Computed values

| Formula | Space group | Method | G [GPa] | Modulus of elasticity in tension [GPa] | ν | Calculated density [g/cm³] | Bulk modulus [GPa] | Elastic anisotropy (universal index) |
|---|---|---|---|---|---|---|---|---|
| AuZn$_3$Zr | P2$_1$/m | r2SCAN | 49.9 | 132 | 0.32 | 9.93 | 122 | 0.97 |